{"formula": "amorphous SiO2 with 4.1 OH/nm²", "case": "(1,3-cyclohexadiene)(p-cymene)ruthenium adsorbed on a full inhibitor layer of (dimethylamino)trimethylsilane (bound by SiMe3(NMe2) + H* → SiC3H9* + C2H7N; 2.8 per nm²), cell footprint 1.45 nm²", "xc": "rev-vdW-DF2//r²SCAN+rVV10", "remark": "not checked against measurements; one patch of a glass that a learned potential made; the slab has a lower form", "adsorption energy of the intact molecule, negative when bound [eV]": -0.58}
{"formula": "a parallel bilayer of WS2 in AbA BcB stacking", "case": "under a vertical pressure of 2 GPa, sites lettered from the bottom, anions in capitals", "xc": "optB86b-vdW", "remark": "not checked against measurements; sensitive to the choice of valence shells", "vertical distance between the nearest atomic planes of adjacent layers [angstrom]": 2.866}